## Sc3RuAg2 intermetallic (P4/mmm), uniaxially strained by +1% along [001]
r2SCAN meta-GGA results
mean transverse strain: -0.289 %

## In4Ga2As3Sb3 (P3m1), uniaxially strained by -0.5% along [1-100]
r2SCAN meta-GGA results
mean transverse strain: 0.128 %

## BaSnF6 (barium tin fluoride) (R-3m), uniaxially strained by +2% along [11-20]
r2SCAN meta-GGA results
mean transverse strain: -0.506 %

## Al2PBi (I-42d), -3% uniaxial strain along [001]
r2SCAN meta-GGA results
mean transverse strain: 1.043 %

## beta-InSe (P63/mmc), +2% uniaxial strain along [1-100]
HSE06+D3 results
mean transverse strain: -0.586 %

## Pt3Ag2Cu intermetallic (P-3m1), uniaxially strained by +2% along [11-20]
r2SCAN meta-GGA results
mean transverse strain: -0.639 %

## magnesite (MgCO3), uniaxially strained by -1.5% along [1-100]
r2SCAN meta-GGA results
mean transverse strain: 0.418 %

## In3AlAs2Sb2 (P3m1), uniaxially strained by +1% along [0001]
r2SCAN meta-GGA results
mean transverse strain: -0.218 %

## D022 VPt3 (I4/mmm), uniaxially strained by +1.5% along [110]
r2SCAN meta-GGA results
mean transverse strain: -0.387 %

## PbCdSe2 (lead cadmium selenide) (R-3m), uniaxially strained by +1% along [0001]
r2SCAN meta-GGA results
mean transverse strain: -0.332 %

## Sr4Sc4In3Ga intermetallic (I4mm), uniaxially strained by +2% along [110]
DFT (PBEsol) results
mean transverse strain: -0.497 %

## hexagonal VB2, uniaxially strained by +1.5% along [0001]
r2SCAN meta-GGA results
mean transverse strain: -0.213 %

## GeSbSe3 (R-3), uniaxially strained by +0.5% along [1-100]
r2SCAN+D3(BJ) results
mean transverse strain: -0.166 %

## rutile GeO2 (P4_2/mnm), uniaxially strained by +1.6% along [001]
r2SCAN meta-GGA results
mean transverse strain: -0.526 %

## BaIrRhO6 (barium iridium rhodium oxide) (P312), uniaxially strained by +0.5% along [0001]
r2SCAN meta-GGA results
mean transverse strain: -0.074 %

## rhombohedral perovskite LaAlO3, uniaxially strained by +1% along [11-20]
r2SCAN meta-GGA results
mean transverse strain: -0.245 %

## Ta2MoSe4Te2 (P3m1), uniaxially strained by -1.2% along [11-20]
rVV10 results
mean transverse strain: 0.236 %

## Co3Si (cobalt silicide) (P6_3/mmc), uniaxially strained by +2.4% along [0001]
r2SCAN meta-GGA results
mean transverse strain: -0.511 %

## Zr2S (zirconium sulfide) (P6_3/mmc), uniaxially strained by -0.75% along [0001]
r2SCAN meta-GGA results
mean transverse strain: 0.217 %

## CuBS2 (I-42d), uniaxially strained by +0.5% along [110]
r2SCAN meta-GGA results
mean transverse strain: -0.125 %

## V2AlC MAX phase (P63/mmc), +3% uniaxial strain along [1-100]
r2SCAN meta-GGA results
mean transverse strain: -0.612 %

## MgBe5S2Te4 (P3m1), uniaxially strained by +3% along [0001]
HSE06 hybrid DFT results
mean transverse strain: -0.543 %

## Zr3S2Se4 (R3), uniaxially strained by -2% along [0001]
r2SCAN+D3(BJ) results
mean transverse strain: 0.130 %

## CdI2-type HfS2, uniaxially strained by -3% along [11-20]
r2SCAN+D3(BJ) results
mean transverse strain: 0.516 %